Calculated properties

rev-vdW-DF2 predicts that an ordered monolayer of the phosphonic acid C6H7O3P (R-PO(OH)2 → RPO3H* + ½ H2, R = phenyl) on pristine Cu(111) (5.21 molecules per nm², 2 per cell) has an average number of bonds formed with the substrate of 2 per molecule and a mean d(O_mol–Cu_surf) of 2.01 Å. r2SCAN+rVV10 gives the band of the C-H stretch of CH3 bonded to N (the highest in wavenumber of 3 such; 3 modes per cell) at the reacting site after the step N-H* + Hf(NMe2)4 → N-Hf(NMe2)3* + HNMe2 on β-Si3N4(0001) functionalized with NH2 at 6.0/nm² and NH at 6.0/nm² (1.5 nm² cell) (remark: not checked against measurements; the product may have lower forms) a surface-normal component of the infrared intensity per cell of 17 km/mol. r2SCAN+rVV10//PBE0-D3(BJ) predicts that the gas-phase reaction Al(N(CH3)2)2(hfac) → Al(CH3NCH2)(hfac) + HN(CH3)2 (hfac: hexafluoroacetylacetonate) (remark: the same calculation in ωB97M-V missed its lab check on main-group barriers; the saddle lies below the separated products) has an activation enthalpy of an individual reaction step at 298 K of 208.1 kJ mol⁻¹. PBE0-D3(BJ)//ωB97M-V gives the gas-phase reaction Zr(NHMe)4 → ZrH(NHMe)3 + HN=CH2 (remark: not checked against measurements; the saddle lies below the separated products) a single-step barrier height in enthalpy at 298 K of 170.2 kJ mol⁻¹. r2SCAN on r2SCAN+rVV10 geometries predicts that a surface Ir atom (bonded to 9 Ir, and to C of the adsorbate; 0.2 Å above the adsorbate-free surface's top heavy atom) beside reacted COS (split into CO (on Ir) and S (on Ir)) on bare Ir(111) (coverage 0.98 per nm²) (remark: other products may be lower) has an Ir Bader charge (ground state) of 0.10 e and a net Bader charge of the core-ionized iridium atom, core-hole charge included of -0.06 e. r2SCAN+rVV10 predicts that a free-standing (-111) film of 6 cation layers cut from monoclinic (P21/c) HfO2 (bare, doped with 2 Sm for Hf and 1 O vacancy per 44 Å² cell, dopants in the outermost cation layer) (remark: not checked against measurements) has an average effective coordination number of Sm of 5.45, an average bond length d_avg at the Sm site of 2.301 Å, an avg. Sm partial charge (Bader) of 2.13 e, a nearest-neighbor Sm–Sm distance of 3.54 Å, a d_min(Sm–V_O) of 2.06 Å and an average change in bond vectors far from the dopants of 0.01 Å. harmonic transition-state theory on RPBE//rev-vdW-DF2 gives the reaction MoOCl* → MoCl* + O* on Mo/N-terminated β-Mo2N(001) a log10(kf/s⁻¹) at 200 °C of -5.4, a log10(kf/s⁻¹) at 300 °C of -2.2, a log10(kf/s⁻¹) at 400 °C of 0.1 and a common logarithm of the rate constant of the back reaction in s⁻¹ per site, at 300 °C and unit coverages of 6.9. ωB97M-V//ωB97X-D3(BJ) gives the gas-phase dissociation SiOI⁺ → SiI⁺ + O (remark: not checked against measurements) an energy of dissociation at 0 K of 3.99 eV. RPBE + Boltzmann transport gives Hf2Si (I4/mcm) (remark: the same calculation in r2SCAN missed its lab check) a ρph along the a axis at 295 K of 38.8 micro-ohm cm, an electron-phonon resistivity at 295 K along [001] of 14.7 micro-ohm cm and an orientationally averaged phonon-limited resistivity at 295 K of 25.1 micro-ohm cm. BEEF-vdW on rescaled rev-vdW-DF2 geometries predicts that Co/Si-terminated CoSi(100) with one Si atom 0.6 Å below the surface replaced by I (I relaxes off the site) (remark: the same calculation in rev-vdW-DF2 missed its lab check on pure metals) has a seg. energy (ref. like site at depth 4.4 Å, negative favors this site) of -4.95 eV. r2SCAN-D4//ωB97X-D3(BJ) predicts that the gas-phase dissociative electron attachment e⁻ + SnFBr → SnBr⁻ + F (remark: not checked against measurements) has a thermochemical threshold at 0 K of 3.57 eV. a collision-limit estimate on PBE0-D3(BJ) gives the gas-phase reaction Ti(C5Me5)(OH)3 → Ti(C5Me5)(OH)2 + OH (remark: not checked against measurements) a maximum possible log10 k∞ at 200 °C, k∞ in s⁻¹ of -24.6, a maximum possible log10 k∞ at 300 °C, k∞ in s⁻¹ of -17.0 and a maximum possible log10 k∞ at 400 °C, k∞ in s⁻¹ of -11.8.